Calculated properties

| Formula | Case | Theory | Remark | Vertical trap level above EV of Si0.75Ge0.25, charge state +1 → 0 [eV] | Franck-Condon relaxation energy in charge state 0 after the vertical transition from +1 [eV] | ΔQ (+1/0) [amu^½ Å] |
|---|---|---|---|---|---|---|
| Si vacancy close to the SiO2/strained Si0.75Ge0.25(110) interface (in-plane lattice constant of Si) | at a depth of 8.5 Å in the Si0.75Ge0.25 from interface 2, with 1 Ge + 3 Si as nearest neighbors | HSE | one site in one model; one charge is only metastable; a nearby site is lower; a lower state of another sort isn't counted; this method missed its lab check | 0.04 | 0.31 | 7.7 |